Computed values

With harmonic transition-state theory on optB88-vdW//rev-vdW-DF2, we obtain for the reaction Mo(CH2CHCH2)Cp(CO)2* → Mo(CH2CHCH)Cp(CO)2* + H* on Mo(110) precovered with 4.6 O per nm² (slab cell with a surface area of 1.75 nm²) (remark: the same calculation in rev-vdW-DF2 missed its lab check on clean surfaces' barriers; any barrier to entering the layer is left out; may be too fast, as any rise to the separated fragments isn't counted) a decadic logarithm of the reactive sticking coefficient at 300 °C in the absence of blocking by the layer of 0.0.
With DFT-r2SCAN, we obtain for an O atom (bonded to 2 Ga and 1 Zn; 3.24 Å from the defect) at an O vacancy (charge +2; the missing O was bonded to 4 Zn; nearest metals Zn at 1.6 Å, Zn at 1.9 Å, Zn at 2.2 Å, Zn at 2.5 Å and Zn at 3.1 Å) in gallium zinc oxide (amorphous, 1 Ga per 5 Zn) (remark: not checked against measurements; a learned potential made the glass; includes a lasting rearrangement of the glass; without the cell's charged background, about 0.2 eV higher per unit of positive charge; with the core hole its sign may differ) an initial-state contribution to the O 1s binding energy shift from the average over O atoms in the defect-free film of 0.15 eV and an O 1s binding energy shift in the initial-state approximation, relative to the same atom without the defect of -0.08 eV.
With r²SCAN+rVV10, we obtain for a freestanding (110)-oriented rutile TiO$_2$ (P42/mnm) film 4 cation layers thick (p(2×1), 1 × (3 O → 2 N) per face per 38 Å² cell) (remark: not checked against measurements) a mean cation q$_{Bader}$ (cation layer 1 from the surface, two-face average) of 2.20 e and a mean cation q$_{Bader}$ (cation layer 2 from the surface, two-face average) of 2.33 e.
With HSE06 + one-dimensional multiphonon theory, we obtain for Sn replacing Al in alpha-Al$_2$O$_3$ (spin magnetic moments of 0 and 1 μB in charge states +1 and 0, respectively) (remark: one charge is never the lowest (negative U); from an extrapolated curve; near or past the s-wave limit, so it only shows fast capture; such values missed their lab check badly, and real capture can be far faster) a direct multiphonon electron capture cross-section at room temperature, charge state +1 of 1e-12 cm², a direct multiphonon electron capture cross-section at 150 K, charge state +1 of 1.9e-12 cm², a direct multiphonon electron capture cross-section at 450 K, charge state +1 of 7.1e-13 cm², an electron trapping coefficient at room temperature via direct multiphonon emission, trap charge state +1 prior to capture of 1.9e-05 cm³/s and an E$_a$ of the electron capture cross section around 300 K, defect initially in charge state +1 of -0.02 eV.
With PBEsol ΔSCF on r²SCAN geometries, we obtain for S on As's site in zinc-blende AlAs (F-43m) (charge +1, atom: As with 4 Al at 2.44 to 2.48 Å, 4.0 Å from the defect) (remark: such values missed their lab check; one k-point can split like atoms by about 0.3 eV) an E$_B$(As 3d) − E$_B$(As 3d, perfect crystal) of 0.34 eV.
With DFT-r2SCAN, we obtain for O at an interstitial site next to Be replacing Si in 4H-CSi (P6$_3$mc) (global-minimum configuration found for each charge state) (remark: not checked against measurements) a P$_{min}$ (q = -2, E$_F$ at VBM), lowest principal value of the elastic dipole tensor P$_{ij}$ (P > 0 for expansion) of 0.3 eV, an intermediate principal value of the elastic dipole tensor (positive = expansive) for charge state -2, Fermi level at the VBM of 5.3 eV and a largest principal value of the elastic dipole tensor in charge state -2 with the Fermi level at the VBM (positive for lattice expansion) of 27.3 eV.
Calculations on Al on Si's site next to interstitial Li in alpha-quartz SiO2 (P3221) (charge +1, spin 1/2, about C1 symmetry, nucleus: Al with 4 O at 1.67 to 1.82 Å and 1 Li at 2.58 Å, part of the defect, 1.82 Å from the atom with the most spin) with DD-PBE0 on HSE06 geometries (remark: HSE06, which gave the structure, may spread the hole too far; the isotropic part lacks core polarization) yield an a$_{iso}$(²⁷Al) of -24.8 MHz and a ²⁷Al dipolar hyperfine coupling b (A$_∥$ = a$_{iso}$ + 2b) of 1.31 MHz.
With rev-vdW-DF2, we obtain for the reaction Al(CH3)3* → Al(CH3)2* + CH3* on Al-terminated Al3Ti(110) precovered with 17.1 Al per nm² (1.4 nm² cell) (remark: the surface itself rearranges) a TS Al···C distance (bond cleavage) of 2.96 Å, an absolute value of the transition-state imaginary frequency, frozen slab of 49 cm⁻¹, a net QTAIM charge on the adsorbate in the transition state of -0.29 e and a zero-point energy contribution to the forward activation barrier of -0.02 eV.